compound  symmetry  system  method  remark  result  measured
Y2Pd4SnSi3  Amm2  -  optB88-vdW  -  density of states within about 0.2 eV of the Fermi level 0.449 states/eV per atom  -
Fe2Co  P-3m1  -3% biaxial strain in the (0001) plane  r2SCAN  -  density of states within about 0.2 eV of the Fermi level 0.299 states/eV per atom; spin polarisation near the Fermi level -19.50 %; largest spin moment on one atom 2.928 μB; energy relative to the unstrained cell 29.67 meV/atom; mean in-plane stress, positive in tension -14.81 GPa  -
rhombohedral Sn2Se3  R-3m  with the lattice vectors of Sn2Te3  rVV10  doubtful  density of states within about 0.2 eV of the Fermi level 0.423 states/eV per atom  -
tetragonal MoRu2Cu  I4/mmm  -  optB86b-vdW  -  density of states within about 0.2 eV of the Fermi level 1.069 states/eV per atom; mean Fermi velocity 3.610 10⁵ m/s  -
tetragonal NaCa3Zn2  P4mm  with the lattice vectors of SrCa3Zn2  r2SCAN  -  density of states within about 0.2 eV of the Fermi level 0.703 states/eV per atom  -
trigonal Sn2SSeTe2  P3m1  biaxial ε∥ = +1%, (0001) plane  r2SCAN+rVV10  -  density of states within about 0.2 eV of the Fermi level 0.189 states/eV per atom; energy relative to the unstrained cell 1.691 meV/atom; mean in-plane stress, positive in tension 1.012 GPa  -
orthorhombic Hf2Nb2CN2  Imm2  -  BEEF-vdW  -  density of states within about 0.2 eV of the Fermi level 0.406 states/eV per atom  -
Ta4NbVC3  P3m1  -  PBEsol  doubtful: the k-mesh, or the interpolation on it, may be too coarse  density of states within about 0.2 eV of the Fermi level 0.305 states/eV per atom  -
MnSe2  P-3m1  on the lattice of MnS2  rVV10  -  density of states within about 0.2 eV of the Fermi level 0.616 states/eV per atom; mean Fermi velocity 3.384 10⁵ m/s; spin polarisation near the Fermi level -32.24 %; largest spin moment on one atom 2.549 μB  unstrained MnSe2 (pyrite, Pa-3): ordered moment 5 μB (for Mn)
KRuO3  P21/m  -  r2SCAN  -  density of states within about 0.2 eV of the Fermi level 0.329 states/eV per atom; spin polarisation near the Fermi level 99.96 %; largest spin moment on one atom 0.493 μB  -
cubic CaRuPdIn  F-43m  -  r2SCAN  -  density of states within about 0.2 eV of the Fermi level 0.617 states/eV per atom; mean Fermi velocity 4.398 10⁵ m/s  -
L12 Ni3Fe  Pm-3m  -1.2% biaxial strain in the (001) plane  HSE06  -  density of states within about 0.2 eV of the Fermi level 0.188 states/eV per atom; spin polarisation near the Fermi level 14.85 %; largest spin moment on one atom 3.562 μB; energy relative to the unstrained cell 2.884 meV/atom; mean in-plane stress, positive in tension -3.346 GPa  unstrained Ni3Fe (Pm-3m): ordered moment 3 μB (for Fe, ordered alloy, approximate value, neutron scattering)
LaAs2O4I  P4/mmm  -  r2SCAN-L  -  density of states within about 0.2 eV of the Fermi level 0.072 states/eV per atom  -
tetragonal TaPd2Al  P4/mmm  +2% (001) biaxial strain, out-of-plane dimension fixed  PBEsol  -  density of states within about 0.2 eV of the Fermi level 0.636 states/eV per atom; mean Fermi velocity 5.225 10⁵ m/s; energy relative to the unstrained cell 15.05 meV/atom; mean in-plane stress, positive in tension 7.715 GPa  -
tetragonal GaGe2Bi  I-42d  -  LDA  -  density of states within about 0.2 eV of the Fermi level 0.112 states/eV per atom  -
hexagonal Hf2OSe  P63/mmc  -  PBEsol  -  density of states within about 0.2 eV of the Fermi level 0.335 states/eV per atom; shear modulus (Hill average) 74.64 GPa; Young's modulus (Hill average) 194.9 GPa; elastic constant C11 257.5 GPa; elastic constant C12 86.79 GPa; elastic constant C13 146.4 GPa  -
tetragonal Y4LaAl5  P4/mmm  -  HSE06  -  density of states within about 0.2 eV of the Fermi level 0.285 states/eV per atom  -
CrB-type VB  -  +2.4% (100) biaxial strain, out-of-plane dimension fixed  PBEsol  -  density of states within about 0.2 eV of the Fermi level 0.332 states/eV per atom; mean Fermi velocity 3.861 10⁵ m/s; energy relative to the unstrained cell 22.26 meV/atom; mean in-plane stress, positive in tension 15.86 GPa  -
orthorhombic LaTiC  Pmmn  -  HSE06  -  density of states within about 0.2 eV of the Fermi level 0.777 states/eV per atom  -
tetragonal Ru4NiAu  P4/mmm  -  GAM  -  density of states within about 0.2 eV of the Fermi level 1.220 states/eV per atom; spin polarisation near the Fermi level -9.59 %; largest spin moment on one atom 0.556 μB  -
L10 NiPd  -  -  PBEsol  -  density of states within about 0.2 eV of the Fermi level 1.639 states/eV per atom; mean Fermi velocity 2.799 10⁵ m/s; spin polarisation near the Fermi level -74.07 %; shear modulus (Hill average) 81.50 GPa; Young's modulus (Hill average) 216.4 GPa; elastic constant C11 319.1 GPa  -
MAX-phase Nb2GaC  -  biaxial ε∥ = -0.75%, (0001) plane  HSE06  -  density of states within about 0.2 eV of the Fermi level 0.326 states/eV per atom; energy relative to the unstrained cell 1.537 meV/atom; mean in-plane stress, positive in tension -2.579 GPa  -
NbS  P-6m2  +1% biaxial strain in the (10-10) plane  r2SCAN+rVV10  -  density of states within about 0.2 eV of the Fermi level 0.608 states/eV per atom; mean Fermi velocity 5.763 10⁵ m/s; energy relative to the unstrained cell 3.348 meV/atom; mean in-plane stress, positive in tension 3.602 GPa  -
Ru2B3  P63/mmc  -  LDA (VWN)  -  density of states within about 0.2 eV of the Fermi level 0.190 states/eV per atom  -